We ran PET-OMAD-S (machine-learned potential) on LaV2Si2C [P4/mmm] and found that its volume is 15.0 Å³/atom.
When TlHgInCl6 [P312, #149] is calculated with r2SCAN meta-GGA, the lowest optical phonon at the zone centre (negative if imaginary) is 29.53 cm⁻¹.
When BaCdLa2O5 [Immm, #71] is calculated with r2SCAN meta-GGA, the lowest optical phonon at the zone centre (negative if imaginary) is -148.3 cm⁻¹, the mean electronic relative permittivity is 4.377 and the long-wavelength refractive index (mean over directions) is 2.092.
When Li3Ag2AuAt6 [P31m, #157] is calculated with r²SCAN-L, the mean electron mass is 0.16 m_e.
When Cr3MnAl2 [P4mm, #99] is calculated with r2SCAN meta-GGA, the volume is 12.1 Å³/atom.
We ran rev-vdW-DF2 on MoSeTe [R3m, #160] (-3% biaxial strain in the (0001) plane) and found that its strain normal to the (0001) plane is 2.033 %.
We ran DFT (PBEsol) on MoAs [Cmcm, #63] and found that its density of states within about 0.2 eV of the Fermi level is 0.887 states/eV per atom, its mean Fermi velocity is 4.139 10⁵ m/s, its Drude plasma energy (mean over directions) is 5.733 eV and its resistivity times mean free path, ρλ (mean over directions) is 7.456 10⁻¹⁶ Ω m².
We ran N12 on ScBiSe [P4/nmm] and found that its volume is 24.2 Å³/atom.
We ran DFT (PBEsol) on HgAl4As4Se [R3m, #160] and found that its energy of formation is -0.40 eV/atom.
We ran r2SCAN meta-GGA on Mn2CSb [P63/mmc] and found that its density is 7.360 g/cm³, its mean distance to the nearest neighbour is 2.256 Å, its lattice constant a is 3.145 Å, its lattice constant c is 12.84 Å and its mean distance from the Mn site to its 3 nearest neighbours is 2.034 Å.
When Pb2Cd2S3Se [R-3m] is calculated with PET-OMAD-S (machine-learned potential), the lowest optical phonon at the zone centre (negative if imaginary) is 45.60 cm⁻¹.
When LuCuSi [P63mc, #186] (+3% biaxial strain in the (0001) plane, other dimensions held) is calculated with HSE06 hybrid DFT, the density of states within about 0.2 eV of the Fermi level is 0.105 states/eV per atom, the energy relative to the unstrained cell is 25.44 meV/atom and the mean in-plane stress, positive in tension is 7.215 GPa.